DFT results

amorphous In-Ga mixed oxide with a molar In-to-Ga ratio of 1:1, In atom (bonded to 5 O; 3.89 Å from the defect) at an O vacancy holding one H (charge +1; as H on metal; the missing O was bonded to 2 In and 1 Ga; nearest metals In at 1.8 Å, In at 2.0 Å, Ga at 2.8 Å, In at 3.6 Å and Ga at 3.7 Å) by LAK on r²SCAN geometries (remark: such values missed their lab check, which had only other elements; a learned potential made the glass; includes a lasting rearrangement of the glass; the sign means little, as η is near 1) → ¹¹⁵In nuclear quadrupole coupling constant (C_Q) 212 MHz
gaseous isopropoxodimethylaluminium dimer ([AlMe2(OiPr)]2), C atom (bonded to H, O and 2 C; one of 2 alike), free gas-phase molecule by r²SCAN on r²SCAN+rVV10 geometries → Bader effective charge of carbon in the ground state 0.53 e, QTAIM charge of C in the presence of the core hole, including the hole's charge -0.56 e
decomposition of the NH adsorbate to H and N adatoms on iridium (111) by optB88-vdW//rev-vdW-DF2 (remark: not checked against measurements) → reaction energy relative to isolated adsorbed species, without coadsorbate interactions 0.23 eV
interstitial K in amorphous Si4O5N2, E_F = E_CBM − E_g/2 by DFT (r2SCAN) (remark: not checked against measurements; a learned potential made the glass) → thermodynamically stable charge state 1 e